Compound  Space group  Theory  Remark  Result
rhombohedral ZnAlSbTe  R3m  PBEsol  -  harmonic average of the effective mass of holes over crystal directions 0.185 m_e; modulus of rigidity (Hill average) 26.63 GPa; aggregate Young's modulus Y (VRH) 68.26 GPa; elastic modulus C11 92.56 GPa; elastic modulus C12 34.70 GPa
rhombohedral CdMn2ZrO6  R3  N12-SX  -  harmonic average of the effective mass of holes over crystal directions 1.191 m_e; maximum site-projected spin moment 4.448 μB
CdIn4P4Se  R3m  AM05  -  harmonic average of the effective mass of holes over crystal directions 0.123 m_e
rhombohedral Ga3AlBP5  R3m  TM  -  harmonic average of the effective mass of holes over crystal directions 0.269 m_e
tetragonal Ga4BP5  I-4m2  r2SCAN  -  harmonic average of the effective mass of holes over crystal directions 0.240 m_e
LiZnAs  R-3m  BEEF-vdW  -  harmonic average of the effective mass of holes over crystal directions 0.161 m_e
trigonal Al3P2As  P3m1  r²SCAN+rVV10  -  harmonic average of the effective mass of holes over crystal directions 0.333 m_e
monoclinic Ca2BiNbO6  C2/m  r2SCAN  -  harmonic average of the effective mass of holes over crystal directions 0.535 m_e
monoclinic C2MgN2S2  P2_1/c  PBEsol+D3(BJ)+U  -  harmonic average of the effective mass of holes over crystal directions 2.177 m_e
rhombohedral Hf3S3Se2Te  R3  rVV10  -  harmonic average of the effective mass of holes over crystal directions 0.266 m_e; modulus of rigidity (Hill average) 21.98 GPa; aggregate Young's modulus Y (VRH) 54.41 GPa; elastic modulus C11 114.4 GPa; elastic modulus C12 23.97 GPa
monoclinic LaY2F3At6  Cm  HSE06+D3(BJ)  -  harmonic average of the effective mass of holes over crystal directions 0.445 m_e; modulus of rigidity (Hill average) 17.40 GPa; aggregate Young's modulus Y (VRH) 44.55 GPa; highest Gamma-point phonon wavenumber of the calculated cell 287.7 cm^-1; E_mix (ref. LaFAt2 and YFAt2, both R3m) 4.714 meV per atom; Poisson's ratio (Hill) 0.280
tetragonal MgCdSn2P4  I-4  PBEsol  -  harmonic average of the effective mass of holes over crystal directions 0.201 m_e; modulus of rigidity (Hill average) 27.72 GPa; aggregate Young's modulus Y (VRH) 72.47 GPa; highest Gamma-point phonon wavenumber of the calculated cell 359.9 cm^-1; E_mix (ref. CdSnP2 and MgSnP2, both I-42d) -0.549 meV per atom; Poisson's ratio (Hill) 0.307
tetragonal MgHg3S4  I-42m  mBJ  -  harmonic average of the effective mass of holes over crystal directions 0.467 m_e
monoclinic Al2Cu2S2TeSe  Cm  GAM  -  harmonic average of the effective mass of holes over crystal directions 0.365 m_e
Ba3RaF8  Pm-3m  r²SCAN-L  -  harmonic average of the effective mass of holes over crystal directions 3.166 m_e; E_mix (ref. RaF2 and BaF2, both Fm-3m) 2.844 meV per atom
monoclinic SnSi3Ge2N8  Pm  HSEsol+SOC  doubtful  harmonic average of the effective mass of holes over crystal directions 1.287 m_e